Simulation summary

r2SCAN on HSE06 geometries run on GaP, Sn_P defect, charge +1, spin 1, about C3v symmetry, nucleus: P with 4 Ga at 2.34 to 2.36 Å, 3.9 Å from the atom with the most spin, mean of 3 alike (remark: the ground state is unsure; the isotropic part lacks core polarization) finished: isotropic ³¹P hyperfine coupling a = 6.13 MHz, axial ³¹P hyperfine coupling b (A∥ = a + 2b) = 3.62 MHz
DD-PBE0 on HSE06 geometries run on zinc-blende InP in F-43m, interstitial H, charge 0, spin 1/2, about C3v symmetry, nucleus: P with 1 H at 1.46 Å and 3 In at 2.57 Å, 3.02 Å from the atom with the most spin (remark: this charge is never the stable one; the isotropic part lacks core polarization) finished: isotropic ³¹P hyperfine coupling a = 276 MHz, axial ³¹P hyperfine coupling b (A∥ = a + 2b) = -12.1 MHz
HSE run on quartz-type GeO₂, (P_Ge–Hf_Ge) defect complex, charge 0, spin 1/2, about C1 symmetry, nucleus: P with 4 O at 1.53 to 1.56 Å, part of the defect, 3.55 Å from the atom with the most spin (remark: this charge is never the stable one; the isotropic part lacks core polarization) finished: isotropic ³¹P hyperfine coupling a = -5.37 MHz, axial ³¹P hyperfine coupling b (A∥ = a + 2b) = 1.40 MHz
HSE run on low quartz (SiO₂), (P_Si–Ga_Si) defect complex, charge +1, spin 1/2, about C1 symmetry, nucleus: P with 4 O at 1.50 to 1.54 Å, part of the defect, 4.32 Å from the atom with the most spin (remark: HSE06, which gave the structure, may spread the hole too far; the isotropic part lacks core polarization) finished: isotropic ³¹P hyperfine coupling a = -1.64 MHz, axial ³¹P hyperfine coupling b (A∥ = a + 2b) = 0.27 MHz
PBEsol on HSE06 geometries run on hafnon (HfSiO₄), (V_O–P_Si) defect complex, charge 0, spin 1/2, about Cs symmetry, nucleus: P with 3 O at 1.61 to 1.64 Å, part of the defect, 3.06 Å from the atom with the most spin (remark: this charge is never the stable one; the isotropic part lacks core polarization; in a test radical the isotropic part was over 25% off the all-electron value) finished: isotropic ³¹P hyperfine coupling a = 1108 MHz, axial ³¹P hyperfine coupling b (A∥ = a + 2b) = 27.4 MHz
r2SCAN on HSE06 geometries run on wurtzite GaN in P63mc, Ca on Ga's site next to P on N's site, charge 0, spin 1/2, about C3v symmetry, nucleus: P with 3 Ga at 2.23 Å and 1 Ca at 2.61 Å, part of the defect and with the most spin (remark: the isotropic part lacks core polarization) finished: isotropic ³¹P hyperfine coupling a = 177 MHz, axial ³¹P hyperfine coupling b (A∥ = a + 2b) = 226 MHz
r2SCAN on HSE06 geometries run on 3C-SiC in F4̄3m, cubic, (P_Si–B_C) defect complex, 3C polytype, charge +1, spin 1/2, about Cs symmetry, nucleus: P with 3 C at 1.83 Å and 1 B at 1.86 Å, part of the defect, 1.86 Å from the atom with the most spin (remark: probably depends on the cell's size; the isotropic part lacks core polarization) finished: isotropic ³¹P hyperfine coupling a = -39.2 MHz, axial ³¹P hyperfine coupling b (A∥ = a + 2b) = -1.68 MHz